| Formula | System | Method | Remark | Relative potential energy (reference: substrate at rest, projectile far from the surface) [eV] |
|---|---|---|---|---|
| Cl-covered GaN(0001), θ = 0.75 per top Ga atom | one impact of a neutral 15 eV Ar atom, θi = 0°, aimed at a spot 0.1 Å from the highest-lying Ga atom, trajectory line 1.78 Å from Cl lying 1.8 Å above the top and 1.85 Å from Cl lying 1.8 Å above the top, T = 0 K, evaluated at the force maximum on the projectile | PBEsol on r2SCAN geometries | not checked against measurements; one trajectory, not a mean | 5.10 |
| reconstructed, unterminated β-Si3N4(0001) slab | one impact of a neutral 25 eV Ne atom, impacting along the normal, in-plane distances 1.78 Å from N (0.8 Å below the top) and 0.46 Å from Si (1.9 Å below the top), at 0 K, when the force on the projectile peaks | PBEsol on r2SCAN geometries | not checked against measurements; one trajectory, not a mean | 15.00 |
| Si0.5Ge0.5(100)-2×1 passivated with one chlorine atom per dimer atom | one impact of a neutral 25 eV Xe atom, perpendicular incidence, target point 0.1 Å from the highest Si, line 0.64 Å from Cl lying 1.9 Å above the top and 0.10 Å from Si lying at the top, substrate at 0 K, snapshot at the projectile's force maximum | r2SCAN+rVV10 on r2SCAN geometries | not checked against measurements; one trajectory, not a mean | 6.57 |
| Si(100)-(2×1), with one H on each dimer atom, after adding 5.1 HCl per nm² | one impact of a neutral 25 eV Ar atom, incident along the normal, aimed at a point 0.1 Å from the highest Si atom, on a line that passes 1.65 Å from Cl 1.1 Å above the top and 0.10 Å from Si at the top, slab at 0 K, at the moment of the greatest force on the projectile | r2SCAN+rVV10 on r2SCAN geometries | not checked against measurements; one trajectory, not a mean | 13.13 |
| clean W(110) | one impact of a neutral 25 eV Ne atom, impact along the surface normal, target point offset 0.1 Å from the highest W, initial lateral distances 0.10 Å to top W and 1.48 Å to subsurface W (2.1 Å deep), substrate temperature 0 K, at the time of maximum force on the incident particle | RPBE on r2SCAN geometries | not checked against measurements; one trajectory, not a mean | 23.43 |
| bare (100)-oriented TiN surface | one impact of a neutral 25 eV Kr atom, incidence along the surface normal, lateral distance 1.08 Å to an N at the top and 1.12 Å to a Ti 0.2 Å below the top, slab temperature 0 K, at peak projectile force | r2SCAN | not checked against measurements; one trajectory, not a mean | 12.11 |
| one-layer-thick 2D MoS2 | one impact of a neutral 25 eV F atom, incident along the normal, aimed at a point 0.1 Å from the highest Mo atom, on a line that passes 1.77 Å from S at the top and 1.80 Å from S at the top, slab at 0 K, at the moment of the greatest force on the projectile | PBEsol on r2SCAN geometries | not checked against measurements; one trajectory, not a mean | 18.33 |
| fluorinated monoclinic HfO2(-111) with 18.3 × 10¹⁴ F atoms/cm² | one impact of a neutral 25 eV Br atom, perpendicular incidence, path 1.14 Å from F lying 1.0 Å above the top and 1.30 Å from Hf lying 0.5 Å below the top, slab temperature 0 K, at the time of largest force on the projectile | r2SCAN | not checked against measurements; one trajectory, not a mean | 11.48 |
| bare a-Al2O3 surface | one impact of a neutral 15 eV Ar atom, incidence angle 0° from the normal, aiming point displaced 0.1 Å from the centre of the widest gap between the outermost atoms, closest approach of the incident line 0.60 Å to O 1.6 Å down and 1.78 Å to Al 1.7 Å down from the top, substrate temperature 0 K, at the moment of largest force on the projectile | RPBE on r2SCAN geometries | not checked against measurements; one trajectory, not a mean; a learned potential made the glass | 6.16 |
| α-quartz SiO2(0001) with 9.7 geminal silanols per nm², after adding 2.8 HF per nm² | one impact of a neutral 25 eV Ar atom, incident along the normal, on a line that passes 1.49 Å from H 2.4 Å above the top and 1.65 Å from O 1.6 Å above the top, slab at 0 K, at the moment of the greatest force on the projectile | r2SCAN | not checked against measurements; one trajectory, not a mean | 9.17 |
| bare (100)-oriented MgO surface | one impact of a neutral 35 eV Ar atom, incident along the normal, aimed at a point 0.1 Å from the highest Mg atom, on a line that passes 0.10 Å from Mg at the top and 0.09 Å from O 2.1 Å below the top, slab at 0 K, at the moment of the greatest force on the projectile | RPBE on r2SCAN geometries | not checked against measurements; one trajectory, not a mean | 16.22 |
| monolayer hexagonal BN (h-BN), freestanding | one impact of a neutral 5 eV Cl atom, incident along the normal, aimed at a point 0.1 Å from the highest B atom, on a line that passes 0.10 Å from B at the top and 1.38 Å from N at the top, slab at 0 K, at the moment of the greatest force on the projectile | r2SCAN+rVV10 on r2SCAN geometries | not checked against measurements; one trajectory, not a mean | 2.90 |